First-principles data

formula; system; method; remark; result
hydroxylated bixbyite In₂O₃(111) (3.4 bridging OH nm⁻²); "reaction O-H* + O-InCl2* → (O)2InCl* + HCl (later ligand exchange; following O-H* + InCl3 → O-InCl2* + HCl; the grafted In is bonded to one O and one OH of the surface), 1.78 nm² surface cell"; RPBE//r2SCAN+rVV10; not checked against measurements; "reaction energy ΔEr to the isolated products 2.17 eV; best-site reaction energy, products separated 1.71 eV; reaction energy with products still adsorbed 2.16 eV; desorption energy E_des (gaseous product) 0.00 eV"
an extra Ir atom in amorphous Al2SiO5; charge 0, mean over cells' lowest sites; HSE06 on r2SCAN geometries; "not checked against measurements; a learned potential made the glass"; solution energy (atomic Ir reference) -2.55 eV
CH₂CH₂N(CH₂)CH₂(ads) → CH₂CHN(CH₂)CH₂(ads) + H(ads) on Al-terminated Ni₂Al₃(101̄1); -; RPBE//rev-vdW-DF2; -; reaction barrier measured from the adsorbed reactant 0.99 eV
wurtzite Zn₀.₆₇Mg₀.₃₃O(0001) film sandwiched between Si-terminated CoSi₂(111) electrodes under short-circuit conditions; 8 cation planes thick, ordered alloy with zigzag chains of the rarer cation, fluorite-type CoSi2 strained to fit the film, single domain, planes counted from the interface that the polarization points away from; r2SCAN+rVV10; "not checked against measurements; an electrode reconstructed; an interface reacted"; "average cation charge from Bader analysis in cation layer 1 1.29 e; average cation charge from Bader analysis in cation layer 2 1.40 e; average cation charge from Bader analysis in cation layer 3 1.41 e; average cation charge from Bader analysis in cation layer 4 1.41 e; average cation charge from Bader analysis in cation layer 5 1.41 e; average cation charge from Bader analysis in cation layer 6 1.41 e"
the gas-phase silylation Ti(CH3)Cl3 + SiHCl3 → Ti(SiCl3)Cl3 + CH4; -; ωB97X-D3(BJ); -; "length of the newly formed Ti–Si bond in the first product 2.50 Å; first-product Mayer bond order for the newly created Ti–Si bond 0.92; charge on Ti in the first product from Hirshfeld population analysis 0.35 e; interatomic distance R(H-C) of the newly created bond in the second product 1.10 Å; H-C Mayer BO (bond formed, product 2) 1.00"
elementary step CH₃OH* → CH₃O* + H* on EtCp-covered Ir(111) (1.9 EtCp nm⁻²); surface cell area 1.61 nm²; rev-vdW-DF2; "this method missed its lab check on clean surfaces' barriers; any barrier to entering the layer is left out"; transition-state energy referenced to the vapour-phase reactant 0.06 eV
gas-phase ligand metathesis of bis(cyclopentadienyl)dihydridotungsten with TiCl₄ giving chlorobis(cyclopentadienyl)hydridotungsten and TiHCl₃; -; ωB97X-D3(BJ); -; "entropy of reaction at 298 K and 1 bar 18.2 J/(mol K); zero-point vibrational energy contribution to the heat of reaction -2.4 kJ mol⁻¹"
Si(100)-(2×1) surface with every surface dimer terminated by one Cl per atom; etch step F(g) → F (on its neighbour Si), with the surface's Si-Si (the named bond) parted (the first reaction of F• near the Si-Si dimer bond of (*Si)2(*SiCl)SiCl), 1.18 nm² surface cell; r2SCAN+rVV10; "this method missed its lab check on barriers; a barrierless path may exist; a lower path may exist; another bond may react more easily; its electronic state is in doubt; semilocal DFT tends to lower or remove radicals' barriers; the etchant has already bound at the start; the saddle may be that of another motion"; "barrier height measured from the initial state of the reaction path 0.31 eV; ETS − E_separated reactants -2.42 eV; Ea,overall (largest rise from any state to a later one) 0.31 eV"